{"formula": "amorphous InGaZnO4 with a low mass density of 5.53 g cm⁻³", "case": "Zn atom (bonded to 4 O; 2.90 Å from the defect) at interstitial H (charge -1; as a hydroxyl; nearest metals In at 2.5 Å, Ga at 2.6 Å, In at 2.8 Å, In at 2.8 Å and Zn at 2.9 Å)", "xc": "HSE06 on r²SCAN geometries", "remark": "such values missed their lab check; a learned potential made the glass; it may ionize in a larger cell; metals trap two of the electrons, and in HSE06 such forms are almost never as stable as charge +1", "quadrupole coupling C_Q of ⁶⁷Zn [MHz]": 28.4}